DFT results

When gaseous Ga(Me-amd) (name: (N,N'-dimethylacetamidinato)gallium) is calculated with ωB97M-V//ωB97X-D3(BJ), the change in cation energy upon geometry optimization from the neutral structure is -0.37 eV.
When gaseous SI (name: sulfur monoiodide) is calculated with ωB97M-V//ωB97X-D3(BJ), the change in cation energy upon geometry optimization from the neutral structure is -0.07 eV and the energy change of the anion on relaxation from the neutral geometry is -0.09 eV.
When gaseous Mg(thd) (name: (2,2,6,6-tetramethyl-3,5-heptanedionato)magnesium) is calculated with ωB97M-V//ωB97X-D3(BJ), the change in cation energy upon geometry optimization from the neutral structure is -0.33 eV and the energy change of the anion on relaxation from the neutral geometry is -0.16 eV.
When gaseous SeH(SH) (name: hydrido(sulfanyl)selenium) is calculated with ωB97M-V//ωB97X-D3(BJ), the change in cation energy upon geometry optimization from the neutral structure is -0.78 eV.